First-principles data

Calculations on the Co-C pair (Co on Cu's site and interstitial C) in Cu (space group Fm-3m) (108-site supercell) with r2SCAN meta-GGA (remark: not checked against measurements; the functionals find different magnetic states; a lower filling of the d orbitals may be missing) yield a binding energy (of the most stable configuration found, positive if they attract) of 0.554 eV. Calculations on an ordered monolayer of the carboxylic acid C12H24O3 (R-COOH → RCOO* + ½ H2, R = 11-hydroxyundecyl) on clean RuAl(110) (surface density 3.99 molecules per nm², 1 in each cell) with rev-vdW-DF2 (remark: not checked against measurements; r2SCAN+rVV10's magnetism here may be an artefact) yield a reaction energy per molecule (from the uncoated surface and the gas, negative if favourable) of -2.22 eV, a reaction energy per area (from the uncoated surface and the gas, negative if favourable) of -8.9 eV/nm² and a work function of the uncoated surface of 4.97 eV. With r²SCAN+rVV10, we obtain for the etch step (*Si)(*SiH)2Si• + PF5(g) → (*Si)(*SiH)2SiF + PF4(g) (the dangling bond taking F from PF5) on Si(110) surface with each topmost Si atom bonded to one H atom (supercell cross-section 1.25 nm²) (remark: not checked against measurements) an adsorption energy before reaction (negative if bound) of -0.20 eV, a reaction energy (from the separated reactants to the separated products) of -0.23 eV, a reaction energy (from the separated reactants to the adsorbed products, before desorption) of -0.51 eV and a desorption energy of the gaseous product of 0.29 eV. With HSE06 on r²SCAN+rVV10 geometries, we obtain for polar orthorhombic (Pca21) Hf0.75Zr0.25O2 with Ba on 3.12% of the cation sites and compensating vacancies on 1.56% of the O sites (stress-free, one quasi-random Hf23Zr8BaO63 cell, lowest unconstrained path found for polarization reversal in 32 formula units) (remark: not checked against measurements; may be too low) a switching barrier of 61.8 meV per formula unit. With HSE06 ΔSCF, we obtain for an Al atom (bonded to 4 O at 1.74 to 1.84 Å; 2.1 Å from the defect's centre; 5.0 Å into the amorphous Al2O3 from the interface) at an O vacancy (charge 0; 5.2 Å into the amorphous Al2O3 from the interface) in a stack of a-Al2O3/a-In3GaZn2O8 stack (remark: atoms' shifts narrowly missed their lab check; one small model of the interface; the frozen core made Al's shifts 12% off in test molecules) a core-level Al 2p binding-energy shift (relative to the same atom without the defect) of -0.20 eV. Calculations on C on O's site next to Mg on Hf's site in HfO2 (space group Pca21) (charge +4, at a 4-fold site of O, C1 symmetry, local vibrational mode: the 3rd highest of 4, mostly of atoms other than the defect's C and Mg) with PBEsol at r²SCAN's lattice (remark: its lab check passed, but had no case like this) yield a harmonic wavenumber of 1057 cm-1. Calculations on a Ga atom (bonded to 5 O; 4.00 Å from the defect) at an O vacancy holding one H (charge -1; as H on metal; the missing O was bonded to 3 Ga; nearest metals Ga at 1.4 Å, Ga at 1.7 Å, Ga at 2.1 Å, Ga at 3.1 Å and Ga at 3.5 Å) in amorphous Ga2O3 with LAK on r²SCAN geometries (remark: such values missed their lab check; a learned potential made the glass; metals trap two of the electrons) yield a quadrupole coupling C_Q of ⁷¹Ga of 16.6 MHz. With DFT (PBEsol), we obtain for a single W adatom on Al(111) with Ti in a quarter of its top layer (remark: the same calculation in r2SCAN+rVV10 missed its lab check on metal adatoms; the added element's arrangement is assumed) an adsorption energy from the free atom (negative if bound) of -4.880 eV.